First-principles data

According to isotropic Eliashberg theory in r2SCAN, hexagonal TmZnGa (P6$_{3}$mc) has a superconducting T$_{c}$ within the isotropic approximation to Eliashberg theory of 0.0 K.
At the isotropic Eliashberg theory in PBEsol level, monoclinic NbMo$_{4}$N$_{3}$ (C2/m) shows a superconducting T$_{c}$ within the isotropic approximation to Eliashberg theory of 18.2 K.
At the isotropic Eliashberg theory in r2SCAN level, orthorhombic TiAl$_{9}$ (Cmmm) (spin-orbit: if heavy) shows a superconducting T$_{c}$ within the isotropic approximation to Eliashberg theory of 0.1 K.
At the isotropic Eliashberg theory in r2SCAN level, BeAl4 (I4/m) (spin-orbit: if heavy) shows a superconducting T$_{c}$ within the isotropic approximation to Eliashberg theory of 3.3 K.
According to Eliashberg theory (on r2SCAN's linear response, with PBEsol's spin-orbit correction), cubic Ir$_{6}$Zn$_{2}$B (Fm-3m) (spin-orbit: if heavy) has a superconducting T$_{c}$ within the isotropic approximation to Eliashberg theory of 6.1 K, an anisotropic Migdal–Eliashberg critical temperature T$_{c}$ (r²SCAN, SOC-corrected where applicable) of 6.4 K, an electron-phonon interaction constant λ of 0.83, an ω$_{log}$ (r2SCAN, with any SOC correction) of 13.0 meV, a Sommerfeld constant from r2SCAN with any spin-orbit coupling correction included of 35.02 mJ/(mol K²) and a r2SCAN London penetration depth λ$_{L}$ in the clean limit, including any SOC correction of 76 nm.
According to Eliashberg theory (on r2SCAN's linear response, with PBEsol's spin-orbit correction), TaNb5Sn2 (P-4m2) (spin-orbit: if heavy) has a superconducting T$_{c}$ within the isotropic approximation to Eliashberg theory of 17.3 K, an anisotropic Migdal–Eliashberg critical temperature T$_{c}$ (r²SCAN, SOC-corrected where applicable) of 18.0 K, an electron-phonon interaction constant λ of 1.51, an ω$_{log}$ (r2SCAN, with any SOC correction) of 13.1 meV, a Sommerfeld constant from r2SCAN with any spin-orbit coupling correction included of 57.57 mJ/(mol K²) and a r2SCAN London penetration depth λ$_{L}$ in the clean limit, including any SOC correction of 95 nm.
According to isotropic Eliashberg theory in PBEsol, NbTcN (P4/nmm) has a superconducting T$_{c}$ within the isotropic approximation to Eliashberg theory of 3.7 K.
At the isotropic Eliashberg theory in r2SCAN level, CuBe2 (I4/mmm) (spin-orbit: if heavy) shows a superconducting T$_{c}$ within the isotropic approximation to Eliashberg theory of 0.0 K.
At the Eliashberg theory (on r2SCAN's linear response, with PBEsol's spin-orbit correction) level, rhombohedral Ga$_{3}$SiTe$_{2}$ (R3m) (spin-orbit: if heavy) shows a superconducting T$_{c}$ within the isotropic approximation to Eliashberg theory of 0.8 K, an anisotropic Migdal–Eliashberg critical temperature T$_{c}$ (r²SCAN, SOC-corrected where applicable) of 1.3 K, an electron-phonon interaction constant λ of 0.50, an ω$_{log}$ (r2SCAN, with any SOC correction) of 11.8 meV, a Sommerfeld constant from r2SCAN with any spin-orbit coupling correction included of 5.27 mJ/(mol K²) and a r2SCAN London penetration depth λ$_{L}$ in the clean limit, including any SOC correction of 93 nm.
According to isotropic Eliashberg theory in r2SCAN, rock-salt indium(III) phosphide (spin-orbit: if heavy) has a superconducting T$_{c}$ within the isotropic approximation to Eliashberg theory of 11.7 K.
According to isotropic Eliashberg theory in r2SCAN, rhombohedral Zr$_{7}$N$_{6}$H$_{2}$ (R-3m) has a superconducting T$_{c}$ within the isotropic approximation to Eliashberg theory of 0.0 K.
At the isotropic Eliashberg theory in r2SCAN level, rhombohedral Al$_{2}$B$_{3}$ (R-3m) (spin-orbit: if heavy) shows a superconducting T$_{c}$ within the isotropic approximation to Eliashberg theory of 4.3 K.
At the Eliashberg theory (on r2SCAN's linear response, with PBEsol's spin-orbit correction) level, hexagonal ScPt$_{2}$Al (P6$_{3}$/mmc) (spin-orbit: if heavy) shows a superconducting T$_{c}$ within the isotropic approximation to Eliashberg theory of 0.7 K, an anisotropic Migdal–Eliashberg critical temperature T$_{c}$ (r²SCAN, SOC-corrected where applicable) of 1.1 K, an electron-phonon interaction constant λ of 0.47, an ω$_{log}$ (r2SCAN, with any SOC correction) of 14.8 meV, a Sommerfeld constant from r2SCAN with any spin-orbit coupling correction included of 8.75 mJ/(mol K²) and a r2SCAN London penetration depth λ$_{L}$ in the clean limit, including any SOC correction of 55 nm.
At the isotropic Eliashberg theory in r2SCAN level, hexagonal Ti$_{3}$GaC$_{2}$ (P6$_{3}$/mmc) shows a superconducting T$_{c}$ within the isotropic approximation to Eliashberg theory of 0.0 K.
At the isotropic Eliashberg theory in r2SCAN level, monoclinic Ta$_{2}$Nb$_{4}$C$_{5}$N (C2/m) shows a superconducting T$_{c}$ within the isotropic approximation to Eliashberg theory of 11.7 K.
According to isotropic Eliashberg theory in PBEsol, SnSbSe3 (R3m) has a superconducting T$_{c}$ within the isotropic approximation to Eliashberg theory of 6.1 K.
At the isotropic Eliashberg theory in r2SCAN level, monoclinic titanium sesquioxide (C2/m) (spin-orbit: if heavy) shows a superconducting T$_{c}$ within the isotropic approximation to Eliashberg theory of 1.7 K.
At the Eliashberg theory (on r2SCAN's linear response, with PBEsol's spin-orbit correction) level, rhombohedral In$_{3}$GeTe$_{4}$ (R-3m) (spin-orbit: if heavy) shows a superconducting T$_{c}$ within the isotropic approximation to Eliashberg theory of 6.9 K, an anisotropic Migdal–Eliashberg critical temperature T$_{c}$ (r²SCAN, SOC-corrected where applicable) of 7.0 K, an electron-phonon interaction constant λ of 1.21, an ω$_{log}$ (r2SCAN, with any SOC correction) of 7.3 meV, a Sommerfeld constant from r2SCAN with any spin-orbit coupling correction included of 20.56 mJ/(mol K²) and a r2SCAN London penetration depth λ$_{L}$ in the clean limit, including any SOC correction of 70 nm.
At the Eliashberg theory (on r2SCAN's linear response, with PBEsol's spin-orbit correction) level, hexagonal Ta$_{4}$W$_{3}$ (P6/mmm) (spin-orbit: if heavy) shows a superconducting T$_{c}$ within the isotropic approximation to Eliashberg theory of 3.1 K, an anisotropic Migdal–Eliashberg critical temperature T$_{c}$ (r²SCAN, SOC-corrected where applicable) of 3.4 K, an electron-phonon interaction constant λ of 0.64, an ω$_{log}$ (r2SCAN, with any SOC correction) of 14.3 meV, a Sommerfeld constant from r2SCAN with any spin-orbit coupling correction included of 26.39 mJ/(mol K²) and a r2SCAN London penetration depth λ$_{L}$ in the clean limit, including any SOC correction of 60 nm.
According to isotropic Eliashberg theory in r2SCAN, TiNb3Zn (I4mm) (spin-orbit: if heavy) has a superconducting T$_{c}$ within the isotropic approximation to Eliashberg theory of 10.2 K.
At the isotropic Eliashberg theory in r2SCAN level, cubic Sc$_{3}$AlB (Pm-3m) (spin-orbit: if heavy) shows a superconducting T$_{c}$ within the isotropic approximation to Eliashberg theory of 7.8 K.
At the isotropic Eliashberg theory in r2SCAN level, cubic Mo$_{6}$IrGe (Pm-3) shows a superconducting T$_{c}$ within the isotropic approximation to Eliashberg theory of 0.4 K.
At the isotropic Eliashberg theory in r2SCAN level, LiBa3Zn2Si3 (P-62m) (spin-orbit: if heavy) shows a superconducting T$_{c}$ within the isotropic approximation to Eliashberg theory of 0.1 K.
At the isotropic Eliashberg theory in PBEsol level, tetragonal BaLa$_{5}$In$_{2}$ (P4/mmm) shows a superconducting T$_{c}$ within the isotropic approximation to Eliashberg theory of 6.5 K.
According to isotropic Eliashberg theory in r2SCAN, rhombohedral Ti$_{3}$Nb$_{2}$CN$_{4}$ (R-3m) has a superconducting T$_{c}$ within the isotropic approximation to Eliashberg theory of 19.3 K.
According to isotropic Eliashberg theory in r2SCAN, tetragonal NdZn$_{2}$Si$_{2}$ (I4/mmm) has a superconducting T$_{c}$ within the isotropic approximation to Eliashberg theory of 1.0 K.
At the Eliashberg theory (on r2SCAN's linear response, with PBEsol's spin-orbit correction) level, tetragonal BaIrSi$_{3}$ (I4mm) (spin-orbit: if heavy) shows a superconducting T$_{c}$ within the isotropic approximation to Eliashberg theory of 1.5 K, an anisotropic Migdal–Eliashberg critical temperature T$_{c}$ (r²SCAN, SOC-corrected where applicable) of 1.6 K, an electron-phonon interaction constant λ of 0.50, an ω$_{log}$ (r2SCAN, with any SOC correction) of 19.7 meV, a Sommerfeld constant from r2SCAN with any spin-orbit coupling correction included of 6.30 mJ/(mol K²) and a r2SCAN London penetration depth λ$_{L}$ in the clean limit, including any SOC correction of 60 nm.
According to isotropic Eliashberg theory in PBEsol, cubic LiLaMg$_{2}$ (F-43m) has a superconducting T$_{c}$ within the isotropic approximation to Eliashberg theory of 0.0 K.
According to isotropic Eliashberg theory in r2SCAN, Zr6PbTe (Pm-3) has a superconducting T$_{c}$ within the isotropic approximation to Eliashberg theory of 13.6 K.
According to isotropic Eliashberg theory in r2SCAN, Nb2Mo2C3 (C2/m) (spin-orbit: if heavy) has a superconducting T$_{c}$ within the isotropic approximation to Eliashberg theory of 6.8 K.
Experimentally, NbRuSi (TiFeSi type, oI36, Ima2) has a superconducting temperature of 2.65 K. At the isotropic Eliashberg theory in r2SCAN level, hexagonal NbRuSi (P-62m) shows a superconducting T$_{c}$ within the isotropic approximation to Eliashberg theory of 14.9 K.
According to isotropic Eliashberg theory in r2SCAN, trigonal Ti$_{9}$N$_{8}$ (P-31m) (spin-orbit: if heavy) has a superconducting T$_{c}$ within the isotropic approximation to Eliashberg theory of 3.9 K.